Relaxed structures from a DFT study of an O vacancy near the interface of amorphous Al2O3 on β-Ga2O3(-201)

They can include metastable forms and reference structures, such as a clean host or a free molecule. Learned potentials proposed many of the starting structures, and made any amorphous part.

A periodic cell (Al48Ga60O161, charge +1, net moment 1 μB), relaxed in HSE06:
269
Lattice="10.5862 0 0 0.3246 10.5813 0 0 0 25.3893" pbc="T T T"
Al 0.463 9.936 0.024
Ga 5.971 8.685 0.114
Ga 3.675 6.659 0.21
Ga 9.878 2.254 0.349
Ga 7.836 0.144 0.421
Ga 1.686 4.237 0.431
O 3.373 4.856 0.816
O 5.445 6.945 0.773
O 7.605 9.078 1.029
O 0.988 2.672 1.079
O 0.397 5.515 1.07
O 4.764 9.952 1.105
O 9.596 0.466 1.175
O 3.885 1.908 1.238
O 6.21 4.013 1.156
O 8.392 6.132 1.168
O 6.653 1.43 1.264
O 2.615 7.687 1.291
O 10.488 8.491 1.317
O 1.848 10.426 1.319
O 8.825 3.381 1.424
Ga 6.454 5.889 2.005
Ga 4.339 3.762 2.075
Ga 2.077 1.602 2.227
Ga 1.04 7.185 2.241
Ga 8.69 8.026 2.18
Ga 3.217 9.275 2.155
Ga 5.071 0.792 2.407
Ga 7.272 2.899 2.471
Ga 9.382 4.945 2.474
Ga 10.846 10.107 2.624
O 4.939 5.312 3.113
O 7.117 7.363 3.145
O 2.764 3.212 3.159
O 3.32 0.388 3.3
O 5.509 2.523 3.334
O 9.895 6.712 3.265
O 7.671 4.633 3.363
O 2.073 6.032 3.435
O 4.286 8.189 3.423
O 1.488 8.829 3.408
O 9.256 9.451 3.45
O 0.625 1.078 3.482
O 6.451 10.259 3.517
O 8.321 1.771 3.611
O 10.521 3.935 3.581
Ga 3.786 6.495 3.943
Ga 5.988 8.536 4.004
Ga 7.793 0.103 4.146
Ga 10.009 2.266 4.139
Ga 1.662 4.357 4.063
Ga 9.767 6.869 5.132
Ga 3.209 0.515 5.151
Ga 5.391 2.641 5.186
Ga 7.572 4.758 5.203
Ga 1.398 8.942 5.241
O 4.903 0.961 5.735
O 9.268 5.202 5.749
O 0.856 7.274 5.749
O 7.079 3.08 5.77
O 3.077 9.432 5.757
O 1.507 4.479 5.937
O 3.68 6.597 5.861
O 5.876 8.702 5.898
O 7.696 0.248 5.994
O 2.085 1.701 5.989
O 9.886 2.385 5.996
O 4.245 3.825 5.961
O 6.431 5.947 5.966
O 8.627 8.038 5.97
O 10.816 10.149 5.991
Ga 4.863 5.377 6.933
Ga 1.91 6.227 6.95
Ga 4.11 8.347 6.932
Ga 0.521 1.123 6.977
Ga 8.127 2.011 6.995
Ga 2.692 3.248 6.975
Ga 10.306 4.133 6.983
Ga 7.063 7.484 6.957
Ga 9.25 9.577 6.977
Ga 6.269 10.472 6.966
O 9.34 0.759 7.98
O 6.581 1.431 8.029
O 0.925 2.904 8.004
O 8.748 3.542 8.041
O 3.114 5.022 7.984
O 0.356 5.653 8.014
O 5.285 7.123 7.97
O 2.537 7.776 7.954
O 7.463 9.23 7.997
O 4.729 9.89 7.986
O 1.552 0.065 8.237
O 3.734 2.196 8.237
O 5.9 4.319 8.229
O 8.086 6.422 8.242
O 10.277 8.521 8.238
Ga 3.251 0.505 8.759
Ga 5.424 2.636 8.771
Ga 7.593 4.751 8.785
Ga 9.786 6.846 8.789
Ga 1.394 8.956 8.765
Ga 9.186 0.925 9.83
Ga 2.988 5.152 9.84
Ga 5.176 7.254 9.823
Ga 7.345 9.395 9.85
Ga 0.769 3.054 9.854
O 0.295 1.365 10.409
O 2.481 3.478 10.405
O 4.681 5.586 10.416
O 6.858 7.707 10.418
O 9.039 9.824 10.417
O 3.134 0.645 10.634
O 4.007 8.426 10.613
O 1.263 9.089 10.634
O 5.856 0 10.657
O 5.387 2.752 10.658
O 10.22 4.256 10.676
O 7.497 4.826 10.674
O 1.849 6.346 10.661
O 9.665 6.99 10.67
Ga 1.347 0.276 11.618
Ga 4.614 9.947 11.618
Ga 3.484 2.419 11.663
Ga 5.705 4.534 11.667
Ga 0.305 5.808 11.683
Ga 7.884 6.697 11.701
Ga 2.464 7.873 11.666
Ga 10.093 8.749 11.659
Ga 6.315 1.498 11.806
Ga 8.719 3.856 11.83
O 1.959 1.813 12.628
O 4.139 3.957 12.631
O 10.708 10.291 12.628
O 6.985 3.25 12.71
O 6.335 6.065 12.671
O 8.527 8.21 12.661
O 2.875 9.608 12.664
O 7.534 0.466 12.786
O 4.681 1.191 12.762
O 9.701 2.571 12.773
O 9.116 5.47 12.809
O 0.686 7.54 12.786
O 5.684 8.913 12.833
O 1.302 4.686 12.856
O 3.477 6.838 12.945
Ga 9.226 0.901 13.352
Ga 0.81 3.01 13.385
Ga 7.361 9.371 13.422
Ga 2.979 5.145 13.458
Ga 5.172 7.266 13.466
Al 2.78 9.735 14.439
Al 4.644 1.207 14.58
Al 6.897 3.378 14.552
Al 9.145 5.528 14.644
Al 0.558 7.659 14.612
O 4.434 10.143 14.935
O 6.291 1.756 14.968
O 8.56 3.89 15.037
O 1.285 0.253 15.136
O 0.197 5.992 15.121
O 9.076 0.984 15.174
O 0.713 2.902 15.2
O 5.679 4.532 15.2
O 2.156 8.246 15.165
O 2.883 5.041 15.261
O 8.009 6.699 15.327
O 5.345 7.376 15.306
O 7.258 9.515 15.251
O 3.508 2.317 15.379
O 9.975 8.768 15.404
Al 6.435 6.08 15.929
Al 1.83 1.714 16.018
Al 7.292 0.693 16.126
Al 4.055 3.904 16.121
Al 9.64 2.747 16.21
Al 5.552 9.062 16.171
Al 10.496 10.366 16.172
Al 8.453 8.312 16.448
Al 1.372 5.179 16.462
O 5.61 0.155 17.026
O 7.952 2.304 17.004
Al 2.327 8.331 16.98
O 0.098 1.387 17.114
O 10.491 4.181 17.176
O 8.701 10.231 17.242
O 1.495 6.802 17.346
O 6.742 8.104 17.341
O 3.942 9.056 17.255
O 2.663 4.206 17.437
O 6.932 5.26 17.393
O 1.026 9.481 17.447
O 2.585 1.037 17.547
O 5.094 3.532 17.665
O 9.302 7.201 17.709
Al 4.075 0.146 17.918
Al 6.975 3.41 18.081
Al 1.057 0.441 18.296
Al 8.21 5.946 18.371
Al 3.817 4.125 18.739
Al 0.323 7.416 18.704
Al 7.785 0.515 18.85
Al 10.22 4.102 18.913
O 8.467 4.25 18.962
O 6.629 1.908 19.145
Al 6.619 8.262 19.123
O 10.691 5.743 19.556
O 2.1 7.906 19.616
O 4.369 0.441 19.659
O 4.172 5.569 19.671
O 7.475 6.799 19.725
O 4.915 8.341 19.711
O 7.542 9.618 19.718
O 0.462 2.867 19.848
O 9.141 0.678 19.898
O 10.301 8.583 19.925
O 1.159 0.172 19.959
O 3.481 2.935 19.995
Al 3.602 7.18 20.128
Al 5.218 2.063 20.273
Al 1.933 3.061 20.817
Al 1.229 9.103 20.848
Al 4.411 9.714 20.796
Al 10.523 1.268 20.915
Al 9.061 9.593 20.883
O 5.806 3.714 20.96
Al 5.025 5.295 21.344
Al 0.317 5.811 21.308
Al 7.982 6.488 21.402
O 1.658 4.652 21.663
O 9.233 5.227 21.836
O 4.088 6.859 21.805
O 2.912 9.42 21.762
O 8.648 8.021 21.925
O 10.598 10.232 21.924
O 5.41 1.468 21.965
O 1.56 1.822 21.953
O 0.903 7.311 21.999
O 6.402 6.236 22.078
O 5.537 9.317 22.083
O 9.489 2.201 22.243
O 8.144 10.531 22.33
Al 6.158 0.061 22.75
Al 5.603 3.126 22.756
O 4.282 4.397 22.758
Al 5.48 7.643 22.824
Al 8.884 3.726 22.904
Al 9.26 0.64 23.221
Al 2.643 4.754 23.163
O 7.185 3.687 23.487
Al 3.102 9.405 23.554
Al 1.73 1.716 23.676
Al 0.976 7.365 23.73
Al 8.624 8.294 23.671
O 6.915 7.968 23.984
O 3.047 0.527 24.098
O 2.05 3.405 24.144
O 2.192 6.126 24.211
O 9.863 7.04 24.24
O 4.264 8.155 24.185
O 1.526 8.945 24.262
O 0.234 1.023 24.361
O 5.266 2.409 24.402
O 9.738 4.146 24.415
O 9.415 9.724 24.407
O 6.188 10.493 24.501
O 8.258 1.668 24.685
Al 4.483 0.966 25.14
Al 6.812 2.868 25.14
Al 9.581 5.658 25.297

A periodic cell (Al48Ga60O161), relaxed in HSE06:
269
Lattice="10.5862 0 0 0.3246 10.5813 0 0 0 25.3893" pbc="T T T"
Al 0.455 9.939 0.027
Ga 5.961 8.689 0.113
Ga 3.663 6.663 0.22
Ga 7.826 0.15 0.422
Ga 9.868 2.256 0.353
Ga 1.677 4.239 0.44
O 3.364 4.859 0.82
O 5.436 6.948 0.77
O 7.598 9.081 1.022
O 0.979 2.672 1.078
O 0.389 5.518 1.071
O 4.754 9.96 1.105
O 9.587 0.47 1.173
O 3.876 1.914 1.242
O 6.2 4.021 1.161
O 8.384 6.137 1.168
O 6.645 1.439 1.263
O 2.601 7.695 1.295
O 10.479 8.495 1.317
O 1.837 10.43 1.322
O 8.809 3.388 1.416
Ga 6.442 5.892 2.011
Ga 4.329 3.767 2.085
Ga 2.064 1.607 2.235
Ga 8.68 8.031 2.183
Ga 3.206 9.283 2.165
Ga 1.028 7.195 2.256
Ga 5.056 0.8 2.419
Ga 7.263 2.904 2.481
Ga 9.371 4.949 2.481
Ga 10.834 10.114 2.629
O 4.925 5.321 3.114
O 7.103 7.37 3.138
O 2.749 3.219 3.159
O 3.303 0.394 3.302
O 5.498 2.531 3.336
O 9.884 6.716 3.267
O 7.66 4.639 3.364
O 2.064 6.032 3.433
O 4.277 8.191 3.416
O 1.468 8.837 3.419
O 9.242 9.459 3.442
O 0.61 1.085 3.483
O 6.446 10.261 3.506
O 8.318 1.771 3.606
O 10.512 3.931 3.577
Ga 3.773 6.502 3.956
Ga 5.976 8.541 4.007
Ga 1.648 4.362 4.076
Ga 7.783 0.107 4.156
Ga 10 2.268 4.163
Ga 9.754 6.876 5.143
Ga 3.177 0.525 5.163
Ga 5.376 2.647 5.196
Ga 7.56 4.763 5.213
Ga 1.367 8.957 5.262
O 4.883 0.961 5.71
O 9.261 5.202 5.741
O 0.849 7.274 5.743
O 3.058 9.431 5.745
O 7.071 3.08 5.758
O 1.492 4.485 5.943
O 3.665 6.603 5.864
O 5.858 8.704 5.889
O 7.676 0.255 5.994
O 2.048 1.709 5.989
O 9.867 2.393 6.012
O 4.226 3.834 5.958
O 6.412 5.958 5.951
O 8.613 8.054 5.953
O 10.787 10.169 6.008
Ga 4.846 5.39 6.939
Ga 7.052 7.491 6.946
Ga 4.09 8.352 6.94
Ga 0.481 1.138 7.029
Ga 8.107 2.015 7.019
Ga 2.667 3.253 6.979
Ga 10.284 4.137 7.007
Ga 1.893 6.235 6.97
Ga 9.226 9.597 7.006
Ga 6.247 10.48 6.962
O 2.515 7.791 7.95
O 9.285 0.784 8.035
O 6.527 1.452 7.989
O 0.91 2.907 8.022
O 8.721 3.562 8.038
O 3.102 5.025 7.995
O 0.342 5.658 8.01
O 5.269 7.129 7.976
O 7.451 9.22 7.975
O 4.706 9.898 7.957
O 1.538 0.067 8.232
O 3.712 2.196 8.215
O 5.892 4.337 8.209
O 8.085 6.427 8.215
O 10.27 8.51 8.215
Ga 3.24 0.503 8.757
Ga 5.389 2.664 8.756
Ga 7.576 4.772 8.799
Ga 9.776 6.847 8.798
Ga 1.368 8.969 8.776
Ga 5.167 7.237 9.846
Ga 7.381 9.309 9.833
Ga 9.011 1.012 9.937
Ga 0.784 3.01 9.892
Ga 2.999 5.118 9.868
O 0.217 1.346 10.411
O 2.509 3.436 10.417
O 4.697 5.554 10.428
O 6.873 7.644 10.403
O 9.062 9.773 10.388
O 3.115 0.626 10.609
O 5.429 2.721 10.634
O 4.035 8.438 10.634
O 1.267 9.077 10.635
O 6.207 10.514 10.579
O 10.24 4.237 10.691
O 7.518 4.845 10.67
O 1.87 6.334 10.669
O 9.676 6.971 10.67
Ga 6.792 1.462 11.3
Ga 1.328 0.276 11.601
Ga 3.561 2.357 11.688
Ga 5.742 4.493 11.698
Ga 0.321 5.799 11.689
Ga 7.892 6.673 11.719
Ga 2.491 7.883 11.664
Ga 10.091 8.745 11.655
Ga 4.657 10.016 11.651
Ga 8.727 3.838 11.835
O 1.953 1.804 12.604
O 4.164 3.931 12.642
O 10.705 10.279 12.636
O 4.638 1.115 12.718
O 7.034 3.334 12.717
O 6.341 6.063 12.683
O 8.525 8.204 12.659
O 2.865 9.598 12.664
O 7.522 0.484 12.798
O 9.716 2.573 12.813
O 9.141 5.464 12.819
O 0.689 7.53 12.783
O 5.695 8.906 12.829
O 1.319 4.68 12.867
O 3.486 6.829 12.949
Ga 9.222 0.895 13.35
Ga 0.832 2.999 13.386
Ga 3.004 5.129 13.448
Ga 7.362 9.393 13.4
Ga 5.181 7.267 13.458
Al 2.8 9.729 14.429
Al 4.668 1.194 14.495
Al 6.91 3.364 14.521
Al 9.161 5.506 14.649
Al 0.572 7.649 14.598
O 4.456 10.136 14.947
O 6.299 1.752 14.976
O 1.304 0.238 15.146
O 8.568 3.874 15.071
O 0.213 5.983 15.13
O 9.091 0.98 15.18
O 0.741 2.896 15.209
O 5.692 4.515 15.2
O 2.17 8.237 15.159
O 7.273 9.505 15.244
O 2.904 5.028 15.257
O 8.027 6.681 15.334
O 5.358 7.367 15.305
O 3.536 2.296 15.358
O 9.994 8.756 15.402
Al 6.445 6.061 15.913
Al 1.866 1.704 16.003
Al 7.303 0.676 16.111
Al 4.077 3.882 16.101
Al 9.656 2.727 16.211
Al 5.57 9.055 16.159
Al 10.508 10.356 16.169
Al 8.465 8.307 16.434
Al 1.389 5.165 16.451
O 7.973 2.264 17.048
Al 2.345 8.319 16.962
O 5.647 0.131 17.055
O 0.111 1.371 17.119
O 10.504 4.172 17.178
O 8.721 10.21 17.233
O 6.758 8.093 17.338
O 3.955 9.045 17.259
O 2.672 4.186 17.429
O 6.93 5.254 17.393
O 1.519 6.79 17.351
O 2.606 1.03 17.544
O 1.042 9.46 17.453
O 5.103 3.521 17.666
O 9.315 7.197 17.708
Al 4.097 0.137 17.909
Al 6.981 3.405 18.078
Al 1.079 0.428 18.284
Al 8.207 5.952 18.36
Al 3.823 4.121 18.729
Al 0.335 7.423 18.694
Al 7.79 0.534 18.818
Al 10.223 4.111 18.909
O 8.471 4.26 18.962
Al 6.627 8.274 19.111
O 6.628 1.918 19.161
O 10.703 5.748 19.557
O 2.105 7.909 19.63
O 4.369 0.443 19.66
O 4.174 5.565 19.67
O 7.478 6.807 19.72
O 4.924 8.342 19.712
O 7.546 9.632 19.706
O 9.134 0.687 19.894
O 0.457 2.878 19.859
O 10.304 8.587 19.923
O 1.158 0.18 19.954
O 3.483 2.941 19.999
Al 3.609 7.179 20.12
Al 5.217 2.066 20.276
Al 1.933 3.068 20.818
Al 1.23 9.11 20.844
Al 4.411 9.715 20.792
Al 10.518 1.278 20.904
Al 9.057 9.606 20.867
O 5.804 3.717 20.974
Al 5.024 5.298 21.346
Al 0.318 5.817 21.306
Al 7.982 6.496 21.395
O 1.659 4.657 21.669
O 9.231 5.235 21.835
O 4.089 6.864 21.803
O 2.911 9.43 21.764
O 8.644 8.03 21.921
O 10.596 10.242 21.918
O 5.402 1.473 21.972
O 1.561 1.829 21.956
O 0.898 7.315 22.005
O 6.403 6.242 22.075
O 5.536 9.322 22.082
O 9.485 2.209 22.243
O 8.14 10.538 22.33
Al 6.155 0.067 22.75
Al 5.599 3.132 22.763
O 4.28 4.407 22.767
Al 5.478 7.649 22.822
Al 8.88 3.734 22.904
Al 9.258 0.644 23.217
Al 2.639 4.76 23.169
O 7.182 3.693 23.495
Al 3.098 9.413 23.555
Al 1.725 1.723 23.678
Al 0.97 7.371 23.735
Al 8.62 8.301 23.666
O 6.911 7.973 23.983
O 3.042 0.535 24.102
O 2.044 3.412 24.149
O 2.19 6.135 24.215
O 9.857 7.045 24.242
O 4.261 8.164 24.184
O 1.522 8.951 24.263
O 0.229 1.028 24.361
O 5.262 2.414 24.409
O 9.734 4.155 24.412
O 9.412 9.728 24.404
O 6.183 10.498 24.502
O 8.253 1.671 24.684
Al 4.479 0.971 25.148
Al 6.809 2.874 25.151
Al 9.575 5.663 25.301

A periodic cell (Al48Ga60O161, charge -1, net moment 1 μB), relaxed in HSE06:
269
Lattice="10.5862 0 0 0.3246 10.5813 0 0 0 25.3893" pbc="T T T"
Al 0.457 9.933 0.027
Ga 5.961 8.688 0.11
Ga 3.666 6.656 0.223
Ga 7.826 0.15 0.418
Ga 9.868 2.249 0.351
Ga 1.679 4.232 0.444
O 3.369 4.852 0.801
O 5.44 6.945 0.753
O 7.604 9.077 1.005
O 0.981 2.661 1.064
O 6.202 4.018 1.148
O 0.395 5.514 1.055
O 4.757 9.96 1.088
O 9.586 0.468 1.163
O 6.648 1.44 1.244
O 3.879 1.909 1.232
O 8.388 6.134 1.153
O 2.6 7.697 1.278
O 10.483 8.497 1.303
O 1.836 10.427 1.311
O 8.805 3.388 1.395
Ga 6.444 5.89 2.004
Ga 4.332 3.765 2.08
Ga 2.066 1.604 2.234
Ga 8.682 8.029 2.179
Ga 3.206 9.28 2.162
Ga 1.031 7.196 2.253
Ga 5.055 0.798 2.417
Ga 7.265 2.903 2.476
Ga 9.37 4.95 2.476
Ga 10.835 10.113 2.627
O 2.747 3.22 3.141
O 4.926 5.319 3.099
O 7.104 7.37 3.124
O 3.303 0.39 3.293
O 5.5 2.528 3.326
O 9.886 6.717 3.255
O 7.661 4.637 3.354
O 2.067 6.031 3.421
O 4.279 8.188 3.404
O 1.471 8.836 3.411
O 9.242 9.46 3.432
O 0.61 1.084 3.475
O 6.449 10.257 3.494
O 8.321 1.768 3.595
O 10.514 3.927 3.565
Ga 3.777 6.498 3.959
Ga 5.977 8.537 4.008
Ga 1.651 4.362 4.076
Ga 7.782 0.106 4.157
Ga 10.001 2.268 4.166
Ga 9.752 6.876 5.138
Ga 3.177 0.525 5.16
Ga 5.376 2.648 5.191
Ga 7.559 4.764 5.207
Ga 1.367 8.957 5.259
O 4.885 0.96 5.708
O 9.261 5.201 5.739
O 0.848 7.274 5.742
O 3.058 9.431 5.745
O 7.072 3.08 5.756
O 1.488 4.485 5.944
O 6.41 5.959 5.948
O 3.663 6.605 5.868
O 5.857 8.707 5.891
O 7.677 0.258 5.996
O 2.047 1.709 5.989
O 9.864 2.391 6.014
O 4.224 3.835 5.955
O 8.612 8.057 5.952
O 10.787 10.169 6.008
Ga 4.845 5.39 6.938
Ga 7.051 7.491 6.944
Ga 4.089 8.352 6.943
Ga 0.481 1.137 7.027
Ga 8.105 2.017 7.02
Ga 2.667 3.253 6.976
Ga 10.284 4.138 7.009
Ga 1.893 6.235 6.972
Ga 9.226 9.597 7.005
Ga 6.245 10.481 6.965
O 9.284 0.784 8.042
O 6.527 1.452 7.999
O 0.909 2.905 8.026
O 8.722 3.559 8.048
O 3.102 5.022 7.999
O 0.344 5.657 8.02
O 5.271 7.128 7.981
O 2.516 7.789 7.96
O 7.451 9.221 7.978
O 4.706 9.897 7.966
O 1.532 0.071 8.243
O 3.707 2.199 8.224
O 5.889 4.34 8.218
O 8.082 6.432 8.223
O 10.265 8.515 8.226
Ga 3.237 0.504 8.76
Ga 5.387 2.666 8.759
Ga 7.576 4.773 8.8
Ga 9.776 6.847 8.802
Ga 1.367 8.969 8.779
Ga 5.164 7.235 9.846
Ga 7.379 9.305 9.832
Ga 9.016 1.01 9.934
Ga 0.785 3.013 9.891
Ga 2.997 5.118 9.867
O 0.214 1.352 10.428
O 2.507 3.439 10.436
O 4.694 5.556 10.446
O 6.867 7.645 10.419
O 9.056 9.776 10.403
O 3.112 0.628 10.619
O 5.431 2.718 10.645
O 4.038 8.437 10.649
O 1.263 9.079 10.646
O 6.209 10.511 10.591
O 10.241 4.236 10.705
O 7.516 4.849 10.68
O 1.871 6.334 10.684
O 9.673 6.974 10.681
Ga 6.81 1.458 11.277
Ga 1.327 0.276 11.606
Ga 3.561 2.355 11.692
Ga 5.742 4.49 11.703
Ga 0.32 5.799 11.692
Ga 7.891 6.672 11.724
Ga 2.491 7.884 11.667
Ga 10.09 8.744 11.659
Ga 4.656 10.018 11.653
Ga 8.725 3.84 11.839
O 1.952 1.8 12.62
O 10.702 10.278 12.649
O 4.626 1.11 12.732
O 7.035 3.342 12.731
O 4.168 3.925 12.66
O 6.343 6.061 12.701
O 8.525 8.203 12.674
O 2.86 9.597 12.674
O 7.513 0.493 12.808
O 9.71 2.578 12.829
O 9.14 5.463 12.832
O 0.686 7.53 12.794
O 5.689 8.911 12.846
O 1.315 4.684 12.883
O 3.481 6.832 12.965
Ga 9.217 0.896 13.35
Ga 0.83 2.999 13.386
Ga 3.004 5.128 13.449
Ga 7.36 9.396 13.397
Ga 5.18 7.267 13.46
Al 2.797 9.729 14.433
Al 4.664 1.194 14.5
Al 6.907 3.366 14.524
Al 0.57 7.648 14.6
Al 9.159 5.505 14.653
O 6.295 1.755 14.987
O 4.45 10.138 14.962
O 8.563 3.875 15.087
O 0.209 5.984 15.141
O 1.3 0.235 15.156
O 9.087 0.98 15.185
O 0.739 2.895 15.215
O 5.689 4.515 15.21
O 2.167 8.238 15.167
O 7.271 9.507 15.247
O 2.901 5.029 15.263
O 8.026 6.68 15.344
O 5.356 7.367 15.313
O 3.533 2.296 15.367
O 9.993 8.755 15.408
Al 6.442 6.061 15.916
Al 1.864 1.704 16.005
Al 7.304 0.673 16.109
Al 4.075 3.883 16.104
Al 9.655 2.726 16.213
Al 5.569 9.055 16.16
Al 10.507 10.356 16.169
Al 8.463 8.307 16.433
Al 1.387 5.164 16.452
Al 2.343 8.318 16.966
O 5.647 0.128 17.062
O 0.107 1.37 17.124
O 7.975 2.258 17.059
O 10.504 4.171 17.183
O 8.721 10.207 17.233
O 6.759 8.095 17.34
O 3.953 9.043 17.264
O 2.669 4.185 17.435
O 6.925 5.255 17.399
O 1.52 6.788 17.356
O 2.603 1.029 17.547
O 1.039 9.457 17.457
O 5.101 3.518 17.671
O 9.315 7.197 17.711
Al 4.094 0.135 17.909
Al 6.98 3.406 18.081
Al 1.075 0.426 18.286
Al 8.205 5.955 18.361
Al 3.821 4.121 18.731
Al 0.334 7.425 18.693
Al 7.794 0.539 18.813
Al 10.223 4.113 18.912
O 8.471 4.263 18.964
Al 6.629 8.279 19.111
O 6.629 1.919 19.164
O 10.705 5.75 19.557
O 2.106 7.911 19.628
O 4.367 0.445 19.657
O 4.173 5.568 19.665
O 7.479 6.811 19.72
O 4.924 8.345 19.706
O 7.55 9.637 19.702
O 9.142 0.69 19.884
O 0.46 2.88 19.857
O 10.304 8.589 19.921
O 1.162 0.179 19.954
O 3.481 2.942 20
Al 3.611 7.183 20.116
Al 5.215 2.068 20.273
Al 1.933 3.071 20.821
Al 1.23 9.109 20.846
Al 4.413 9.717 20.79
Al 10.521 1.278 20.904
Al 9.059 9.611 20.866
O 5.803 3.72 20.966
Al 5.025 5.3 21.343
Al 0.319 5.82 21.307
Al 7.983 6.5 21.395
O 1.659 4.66 21.667
O 9.231 5.237 21.826
O 4.093 6.866 21.795
O 2.915 9.431 21.76
O 8.645 8.034 21.919
O 10.597 10.243 21.912
O 5.401 1.473 21.964
O 1.562 1.829 21.954
O 0.898 7.321 21.998
O 6.404 6.242 22.071
O 5.549 9.322 22.067
O 9.487 2.209 22.232
O 8.143 10.549 22.314
Al 6.159 0.069 22.743
Al 5.6 3.131 22.761
O 4.28 4.405 22.758
Al 5.48 7.653 22.82
Al 8.88 3.732 22.898
Al 9.258 0.647 23.217
Al 2.641 4.759 23.171
O 7.183 3.691 23.483
Al 3.099 9.415 23.554
Al 1.727 1.722 23.679
Al 0.974 7.371 23.731
Al 8.623 8.294 23.67
O 6.913 7.972 23.974
O 3.047 0.536 24.093
O 2.047 3.409 24.143
O 2.195 6.141 24.198
O 9.86 7.04 24.231
O 4.267 8.173 24.168
O 1.522 8.954 24.252
O 0.23 1.024 24.35
O 5.266 2.411 24.399
O 9.739 4.157 24.394
O 9.415 9.725 24.391
O 6.186 10.498 24.488
O 8.257 1.665 24.666
Al 4.485 0.966 25.147
Al 6.812 2.87 25.15
Al 9.58 5.657 25.294
